Simulation summary

| crystal | symmetry | system | functional | remark | result |
|---|---|---|---|---|---|
| Ir2Ti2Mg | - | (101)-cut slab, thickness ≈ 11 Å, indices referred to the ordered cell, Rh substituted for the outermost Ir | DFT (PBEsol) | - | mean density of states in a window of roughly ±0.2 eV centred on EF 0.765 states/eV per atom |
| TiTaC | P3m1 | (11-20) surface, 4.6 Å film | optB88-vdW | - | mean density of states in a window of roughly ±0.2 eV centred on EF 0.785 states/eV per atom |
| In2IrBa | Cmcm, No. 63 | (001) slab, 8.1 Å thin film | r2SCAN+SOC | - | mean density of states in a window of roughly ±0.2 eV centred on EF 0.618 states/eV per atom |
| MgPd3Au3 | P63/m | (10-11) surface, 7.6 Å film | DFT (PBEsol) | - | mean density of states in a window of roughly ±0.2 eV centred on EF 0.371 states/eV per atom |
| Al4Cu2Ag | I4mm, No. 107 | (100) slab, 4.1 Å thin film | v2-sregTM | doubtful: the cell's symmetry or starting geometry may have kept it from a lower structure | mean density of states in a window of roughly ±0.2 eV centred on EF 0.358 states/eV per atom |
| TaHf2VC4 | R-3m, No. 166 | (11-20) slab, 6.3 Å thin film | r2SCAN+SOC | - | mean density of states in a window of roughly ±0.2 eV centred on EF 0.359 states/eV per atom |
| Ir2TiScLa | I-4m2, No. 119 | (100) slab, 6.4 Å thin film | r2SCAN+D3(BJ)-ATM | - | mean density of states in a window of roughly ±0.2 eV centred on EF 0.796 states/eV per atom |
| Ni2Co6Fe | Immm, No. 71 | - | DFT (LDA) | - | mean density of states in a window of roughly ±0.2 eV centred on EF 1.204 states/eV per atom; degree of spin polarisation around EF -69.23 %; highest spin magnetic moment among all atomic sites 2.510 μ_B |
| Ti4HfC5 | I4/mmm, No. 139 | (110) slab, 6.6 Å thin film | DFT (r2SCAN) | - | mean density of states in a window of roughly ±0.2 eV centred on EF 0.180 states/eV per atom |
| MoCo2Al | P4/mmm | (110) surface, 5.7 Å film | DFT (PBEsol) | - | mean density of states in a window of roughly ±0.2 eV centred on EF 1.013 states/eV per atom |
| Ni4PtFe2 | Cm, No. 8 | (010) slab, 5.1 Å thin film | hybrid DFT (HSE06) | - | mean density of states in a window of roughly ±0.2 eV centred on EF 0.254 states/eV per atom; degree of spin polarisation around EF 12.39 %; highest spin magnetic moment among all atomic sites 3.563 μ_B |
| AgAuMg2Ba | I4mm, No. 107 | - | DFT (LDA) | - | mean density of states in a window of roughly ±0.2 eV centred on EF 0.499 states/eV per atom |
| Ga6Y | P4/nbm, No. 125 | (101) slab, 11.6 Å thin film | HISS | doubtful | mean density of states in a window of roughly ±0.2 eV centred on EF 0.217 states/eV per atom |
| Zn3Cu2Ni | P4/mmm, No. 123 | (110) slab, 7.5 Å thin film | DFT (PBEsol) | doubtful | mean density of states in a window of roughly ±0.2 eV centred on EF 0.480 states/eV per atom |
| Ru5TaSi4 | - | (101)-cut slab, thickness ≈ 9 Å, indices referred to the ordered cell, Ir substituted for the outermost Ru | r2SCAN-L | - | mean density of states in a window of roughly ±0.2 eV centred on EF 0.372 states/eV per atom |
| Hf2ZrMo3N6 | P-62m | (10-10) surface, 4.4 Å film | vdW-DF-C09 | - | mean density of states in a window of roughly ±0.2 eV centred on EF 0.679 states/eV per atom |
| PtFeSc2 | P4/mmm, No. 123 | - | hybrid DFT (HSE06) | - | mean density of states in a window of roughly ±0.2 eV centred on EF 0.204 states/eV per atom |
| Ni2HfSi2 | P4/nmm, No. 129 | - | DFT (PBEsol) | - | mean density of states in a window of roughly ±0.2 eV centred on EF 0.435 states/eV per atom; isotropic shear modulus μ (Hill approximation) 71.79 GPa; E_Hill 191.6 GPa; c11 280.8 GPa; c12 122.5 GPa; c13 173.2 GPa |
| Ti2ZrSe6 | C2/m, No. 12 | - | rev-vdW-DF2 | - | mean density of states in a window of roughly ±0.2 eV centred on EF 0.224 states/eV per atom |
| Ni4MgAs2 | P42/mnm, No. 136 | (001) slab, 5.5 Å thin film | r2SCAN+rVV10 | - | mean density of states in a window of roughly ±0.2 eV centred on EF 0.825 states/eV per atom |
| PtScMg | Pnma, No. 62 | (001) slab, 8.3 Å thin film | HISS | - | mean density of states in a window of roughly ±0.2 eV centred on EF 0.424 states/eV per atom |
| BaO4 | C2/c, No. 15 | - | r2SCAN+rVV10 | - | mean density of states in a window of roughly ±0.2 eV centred on EF 1.103 states/eV per atom |
| BaCuSe2 | - | (001) film, about 9 Å thick (on the ordered crystal's own axes), with S for the outermost Se | TM | - | mean density of states in a window of roughly ±0.2 eV centred on EF 0.388 states/eV per atom |
| ZnNb2Hf2 | I4/mmm, No. 139 | (110) slab, 4.7 Å thin film | hybrid DFT (HSE06) | - | mean density of states in a window of roughly ±0.2 eV centred on EF 0.673 states/eV per atom |